{"compound": "O vacancy with added H near the interface of SiO2 on the polar faces of GaN", "system": "amorphous SiO2 on GaN(0001) (Ga face), interface no. 1, 5.8 Å from the interface into the SiO2", "method": "HISS", "remark": "one site in one model; the passivant doesn't stay bonded at the defect; the defect moves or rebonds away from this site; the same calculation in HSE06 missed its lab check", "transition level above valence band of GaN (+3/+1) [eV]": 2.45}
{"compound": "a-In-Zn-O (cation ratio In:Zn = 1:1)", "system": "O atom (bonded to 3 In and 1 Zn; 3.37 Å from the defect) at interstitial H (charge -1; as a hydroxyl; nearest metals In at 2.6 Å, In at 2.7 Å, In at 3.2 Å, In at 3.2 Å and In at 3.4 Å)", "method": "HSE06 on r²SCAN geometries", "remark": "such values missed their lab check; a learned potential made the glass; it may ionize in a larger cell; metals trap two of the electrons, and in HSE06 such forms are almost never as stable as charge +1", "quadrupole coupling C_Q of ¹⁷O [MHz]": -2.75}
{"compound": "α-aluminum oxide", "system": "mercury-for-aluminum substitution (Hg(Al)), charge +1, spin 1, about C3 symmetry, nucleus: O with 3 Al at 1.87 to 2.03 Å and 1 Hg at 2.17 Å, 2.17 Å from the atom with the most spin, mean of 3 alike", "method": "DFT-HSE06", "principal ¹⁷O hyperfine value (smallest in size) [MHz]": 0.21, "principal ¹⁷O hyperfine value (middle in size) [MHz]": 0.35, "principal ¹⁷O hyperfine value (largest in size) [MHz]": -68.2, "core-polarization part of the isotropic ¹⁷O hyperfine coupling [MHz]": 19.0}
{"compound": "MgZnSe2", "space_group": "P-4m2", "system": "C on Mg's site, an ordered alloy", "method": "DFT-HSE06", "remark": "a charge may not be stable; the host's gap may be too narrow", "transition level above valence band (+1/0) [eV]": 1.71, "transition level below conduction band (+1/0) [eV]": 1.23, "transition level above valence band (0/-1) [eV]": 1.82, "transition level below conduction band (0/-1) [eV]": 1.12}
{"compound": "amorphous phase of In-Ga-Zn-O with 2:3:1 cation stoichiometry", "system": "O atom (bonded to 1 In, 1 Ga and 1 Zn; 3.71 Å from the defect) at an O vacancy (charge +2; the missing O was bonded to 1 In and 2 Ga; nearest metals In at 1.9 Å, Ga at 2.5 Å, Ga at 2.6 Å, Ga at 3.0 Å and Ga at 3.3 Å)", "method": "DFT-r2SCAN", "remark": "not checked against measurements; a learned potential made the glass; without the cell's charged background, about 0.2 eV higher per unit of positive charge; with the core hole its sign may differ", "initial-state O 1s binding-energy shift (relative to its element's mean in the defect-free film) [eV]": 0.35, "initial-state O 1s binding-energy shift (relative to the same atom without the defect) [eV]": 0.09}
{"compound": "reaction of H2O with Ge(OH)2(GeH3)(OGeH3) in water to give GeH3(OH) and Ge(OH)3(GeH3)", "system": "in pure water, 1 M undissociated molecules, continuum solvation only", "method": "LC-ωPBE-D3(BJ)/SMD//B3LYP-D4", "remark": "checked against only a few measurements", "Gibbs energy of reaction at 25 °C [kJ/mol]": -2.3}
{"compound": "glassy In2O3", "system": "In atom (bonded to 5 O; to 6 O without the defect; 3.97 Å from the defect) at interstitial H (charge -1; as a hydroxyl; nearest metals In at 2.3 Å, In at 2.7 Å, In at 2.7 Å, In at 2.8 Å and In at 3.1 Å)", "method": "DFT-r2SCAN", "remark": "not checked against measurements; a learned potential made the glass; it may ionize in a larger cell; metals trap two of the electrons, and in HSE06 such forms are almost never as stable as charge +1; includes a lasting rearrangement of the glass; without the cell's charged background, about 0.2 eV higher per unit of positive charge; with the core hole its sign may differ", "initial-state In 1s binding-energy shift (relative to its element's mean in the defect-free film) [eV]": 0.12, "initial-state In 1s binding-energy shift (relative to the same atom without the defect) [eV]": -0.12}
{"compound": "the reaction Ir(C2H5)(CO)3* → Ir(CO)3* + C2H5* on Ir(111)", "method": "RPBE//rev-vdW-DF2", "remark": "a ligand is bound by another atom than usual", "activation barrier from the adsorbed reactant [eV]": 1.35}
{"compound": "wurtzite GaN", "space_group": "P63mc", "system": "Si on Ga's site next to a vacancy of Ga, net spin 1 μB at charge +1 and 2 μB at charge 0", "method": "DFT-HSE06", "remark": "the spin is unsure; may be a broken-symmetry spin state; such energies were too low in their lab check", "vertical emission energy if radiative (electron capture at charge +1) [eV]": 1.78, "vertical photoionization energy (electron release from charge 0) [eV]": 2.86, "vertical emission energy if radiative (hole capture at charge 0) [eV]": 0.35, "vertical photoionization energy (hole release from charge +1) [eV]": 1.43}
{"compound": "orthorhombic rhodium silicide", "space_group": "Pnma", "system": "V_Rh–Cl complex, Cl coordinated by 4 Si and 1 Rh", "method": "RPBE on rescaled r²SCAN geometries", "remark": "not checked against measurements", "binding energy of interstitial Cl to the vacancy (positive if they attract, without zero-point energy) [eV]": 3.61, "binding energy of interstitial Cl to the vacancy (positive if they attract, with zero-point energy from r2SCAN) [eV]": 3.61}
{"compound": "gas-phase dissociative ionization e⁻ + Zr(NMe2)3(SMe) → Zr(NMe2)2(SMe) + NMe2⁺ (rearranged) + 2 e⁻", "method": "r²SCAN-D4//ωB97X-D3(BJ)", "remark": "not checked against measurements", "thermochemical threshold energy at 0 K [eV]": 9.59}
{"compound": "flat-constrained layered hexagonal GaN with 4.17% As substitution on the anion sublattice", "system": "Ga48N46As2 cell at its equilibrium lattice parameters", "method": "DFT-r2SCAN", "remark": "not checked against measurements", "energy relative to the wurtzite phase [meV per formula unit]": 518.1}
{"compound": "α-quartz SiO2(0001) with a geminal silanol density of 9.7 nm⁻²", "system": "one impact of a neutral 50 eV Ar atom, incident along the normal, aimed at a point 0.1 Å from the highest Si atom, on a line that passes 1.36 Å from O at the top and 1.42 Å from O 0.2 Å below the top, slab at 0 K, depths below the host's highest atom, negative above it", "method": "r²SCAN molecular dynamics", "remark": "one trajectory, not a mean", "distance from the projectile to its nearest atom (at 0.8 fs) [Å]": 3.31, "distance from the projectile to its nearest atom (at 5 fs) [Å]": 2.73, "distance from the projectile to its nearest atom (at 9.2 fs) [Å]": 2.21, "distance from the projectile to its nearest atom (at 13.5 fs) [Å]": 1.82, "distance from the projectile to its nearest atom (at 19 fs) [Å]": 1.48, "distance from the projectile to its nearest atom (at 21.1 fs) [Å]": 1.41}
{"compound": "wurtzite AlN doped with Zr (6.25% of cation sites), charge-compensated by cation vacancies (2.08% of cation sites)", "system": "(0001) film, εxx = εyy = -2%, single SQS cell (Al44Zr3N48), lowest unconstrained switching pathway found, 48 f.u. switched", "method": "r²SCAN+rVV10", "volume per cation site (at the transition state) [Å³]": 21.21, "c/a ratio (at the transition state)": 1.667, "calculated band gap (at the transition state) [eV]": 3.00}
{"compound": "rhombohedral LAO", "space_group": "R-3c", "system": "silicon at an interstitial site (Si(i)), atoms exchanged with reservoirs of the pure elements", "method": "DFT-HSE06", "remark": "a lower state may be missing; not checked against measurements", "formation energy with Fermi level in mid gap [eV]": 4.73, "most stable charge with Fermi level in mid gap [e]": 4, "formation energy with Fermi level at valence band top (charge +4) [eV]": -6.23, "formation energy with Fermi level at valence band top (charge +2) [eV]": 0.66, "formation energy with Fermi level at valence band top (charge +1) [eV]": 4.98, "formation energy with Fermi level at valence band top (charge 0) [eV]": 9.39}
{"compound": "bare Ta(110) substrate", "system": "ordered monolayer of the carboxylic acid C7HF5O2 (R-COOH → RCOO* + ½ H2, R = pentafluorophenyl), coverage 3.72 molecules nm⁻², 2 per surface cell", "method": "rev-vdW-DF2", "remark": "not checked against measurements", "work function of the uncoated surface [eV]": 4.99}
{"compound": "tetragonal ordered In0.5Al0.5P", "space_group": "P-4m2", "system": "argon at an interstitial site (Ar(i))", "method": "DFT-HSE06", "remark": "the carriers may be the host's own; a lower state may be missing; this method missed its lab check", "transition level above valence band (+2/0) [eV]": 0.55, "transition level below conduction band (+2/0) [eV]": 1.72}
{"compound": "cubic carbon", "space_group": "Fd-3m", "system": "gold substitutional (Au(C)), net magnetization 2 μB (q = -1), 1 μB (q = -2)", "method": "DFT-HSE06", "remark": "such energies were too low in their lab check", "vertical emission energy if radiative (electron capture at charge -1) [eV]": 0.56, "vertical photoionization energy (electron release from charge -2) [eV]": 0.85, "vertical emission energy if radiative (hole capture at charge -2) [eV]": 4.45, "vertical photoionization energy (hole release from charge -1) [eV]": 4.74}
{"compound": "BN(1L)/Ga2Se3(1L) stack (polar Ga2Se3, α-In2Se3 prototype)", "system": "√7×√7 on √3×√3 cells, rotated by 11°, the polar layer strained to fit, the polar layer's dipole towards BN, which lies on its fourfold side", "method": "rev-vdW-DF2", "remark": "not checked against measurements; sensitive to the choice of valence shells", "interlayer binding energy [meV/Å²]": 14.77, "interlayer spacing between the facing atomic planes [Å]": 3.470}
{"compound": "transition state of the gas-phase ligand exchange TiH(N(CH3)2)2Cl + SiH4 → TiH2(N(CH3)2)2 + SiH3Cl", "system": "step 1 of 2 on the singlet surface", "method": "ωB97X-D3(BJ)", "Ti-Cl distance (bond that the reaction breaks) [Å]": 2.52, "Ti-Cl Mayer bond order (bond that the reaction breaks)": 0.48, "Si-H distance (bond that the reaction breaks) [Å]": 1.71, "Si-H Mayer bond order (bond that the reaction breaks)": 0.45, "Ti-H distance (bond that the reaction forms) [Å]": 1.80, "Ti-H Mayer bond order (bond that the reaction forms)": 0.48}
{"compound": "aqueous conversion of [TaO(C3H2O4)(OH)3]²⁻ (distorted octahedral, singlet, ligand bound by 2 carboxyl O) to [Ta(C3H2O4)(OH)5]²⁻ (octahedral, singlet, ligand bound by 1 carboxyl O)", "system": "balanced by liquid water; ligand, in any protonation state: malonate", "method": "LC-ωPBE-D3(BJ)/SMD//B3LYP-D4 with no outer waters", "remark": "not checked against measurements", "standard Gibbs energy change at 25 °C [kJ/mol]": 31.4}
{"compound": "Ga–P bond cleavage in Ga(OH)2(H2O)-PH2 (a cluster model of GaP) by H3PO4 in aqueous solution", "system": "2 additional explicit waters, etchant concentration 1 mol/L, via initial coordination of the entering group to the metal", "method": "r²SCAN-D4/SMD//B3LYP-D4", "remark": "this method missed its lab check; the change with temperature is unreliable; the metal has fewer neighbors than in many solids, so may react far more easily than its film; the metal may hold too few waters; ωB97M-V's barriers on metals are below measured ones", "log10 of the Eyring rate per bond in s⁻¹ (80 °C, 1 mol/L of etchant)": 5.5, "log10 of the Eyring rate per bond in s⁻¹ (160 °C, 1 mol/L of etchant)": 6.8}
{"compound": "amorphous phase of In-Ga-Zn-O with 5:1:6 cation stoichiometry", "system": "O atom (bonded to 2 In and 1 Zn at 1.93 to 2.13 Å), defect-free, melt-quenched sample 5", "method": "DFT-r2SCAN", "remark": "such values missed their lab check; a learned potential made the glass", "quadrupole coupling C_Q of ¹⁷O [MHz]": 2.91, "field-gradient asymmetry η": 0.69}
{"compound": "HfC", "space_group": "Fm-3m", "system": "Cr migration by the interstitial mechanism", "method": "optB86b-vdW on r²SCAN geometries", "remark": "not checked against measurements", "migration barrier (in all three dimensions) [eV]": 1.28, "solution energy at the highest saddle (against bulk Cr) [eV]": 8.22}
{"compound": "a-In-Zn-O (cation ratio In:Zn = 1:3)", "system": "O atom (bonded to 1 In and 3 Zn; 3.38 Å from the defect) at an O vacancy holding one H (charge -1; as H on metal; the missing O was bonded to 1 In and 3 Zn; nearest metals In at 1.5 Å, Zn at 1.8 Å, Zn at 1.9 Å, Zn at 2.2 Å and In at 3.3 Å)", "method": "DFT-r2SCAN", "remark": "such values missed their lab check; a learned potential made the glass; it may ionize in a larger cell; metals trap two of the electrons, and in HSE06 such forms are almost never as stable as charge +1; the sign means little, as η is near 1", "quadrupole coupling C_Q of ¹⁷O [MHz]": 2.72, "field-gradient asymmetry η": 0.93}
{"compound": "Ca-Zr co-doped wurtzite AlN with 16.7% Ca and 16.7% Zr on the cation sites", "system": "(0001) film, εxx = εyy = +2%, single SQS cell (Al32Ca8Zr8N48), lowest unconstrained switching pathway found, 48 f.u. switched", "method": "r²SCAN+rVV10", "remark": "not checked against measurements", "switching barrier [meV per formula unit]": 38.2}
{"compound": "bare Re(0001) substrate", "system": "ordered monolayer of the amine C10H6F17N (R-NH2 → RNH2*, R = 1H,1H,2H,2H-perfluorodecyl), coverage 3.81 molecules nm⁻², 1 per surface cell", "method": "rev-vdW-DF2", "remark": "this kind of calculation missed its lab check; such changes were mostly too negative", "change in work function on coating [eV]": -1.46}
{"compound": "excess fluorine atom in a-Ru37Ta37N26", "system": "mean of the supercells, without zero-point correction", "method": "RPBE on rescaled r²SCAN geometries", "remark": "not checked against measurements; for H in metallic glasses such barriers are mostly above the measured ones; a learned potential made the glass", "activation energy of permeation (per atom, from F2 gas) [eV]": -0.02}
{"compound": "m-hafnia", "system": "silver at an interstitial site (Ag(i)), net charge +2, spin state S = 1/2, defect symmetry ~Ci", "method": "PBEsol on HSE06 geometries", "net spin on all the Ag atoms [electrons]": 0.36, "net spin on all the Hf atoms [electrons]": -0.01, "net spin on all the O atoms [electrons]": 0.65}
{"compound": "bare cubic TaN(100)", "system": "recoil ejection of N from the surface, kick 25° from the outward normal at a random open azimuth to the N atom, which has 5 N-Ta bonds to the surface and is outermost, 0.77 nm² cell at 0 K, one trajectory after a recoil of 10.02 eV", "method": "r²SCAN molecular dynamics", "magnetic moment within the N's atomic spheres (at 5.43 fs) [μB]": 0.01, "magnetic moment within the N's atomic spheres (at 10.38 fs) [μB]": 0.01, "magnetic moment within the N's atomic spheres (at 15.91 fs) [μB]": 0.52, "magnetic moment within the N's atomic spheres (at 23.6 fs) [μB]": 1.09, "magnetic moment within the N's atomic spheres (at 35.5 fs) [μB]": 1.48, "magnetic moment within the N's atomic spheres (at 50.67 fs) [μB]": 1.68}
{"compound": "tetragonal ruthenium(IV) oxide", "space_group": "P4_2/mnm", "system": "rutile structure, shear on the (010) plane in the [001] direction, remaining stresses relaxed to zero", "method": "DFT-r2SCAN", "remark": "run without spin, though a magnetic state lies lower at the highest stress", "strain normal to the plane (at 1.4% shear strain) [%]": 0.0, "strain normal to the plane (at 3.5% shear strain) [%]": 0.1, "strain normal to the plane (at 7% shear strain) [%]": 0.4, "strain normal to the plane (at 10.5% shear strain) [%]": 0.8, "strain normal to the plane (at 14% shear strain) [%]": 1.4, "strain normal to the plane (at 17.5% shear strain) [%]": 2.1}
{"compound": "elementary step AlH3(N(CH3)3)(ads) → AlH3(ads) + N(CH3)3(ads) on Mo(110) bearing a Br precoverage of 5.3 nm⁻²", "system": "lateral cell area: 1.12 nm²", "method": "optB88-vdW//rev-vdW-DF2", "remark": "the same calculation in rev-vdW-DF2 missed its lab check on clean surfaces' barriers; the layer rearranges into a higher form than its reference, and a lower one may exist; the clean surface was searched harder than the layer; only an estimate, as no saddle converged", "energy of the transition state less that on the clean surface, both relative to the gas [eV]": 1.03}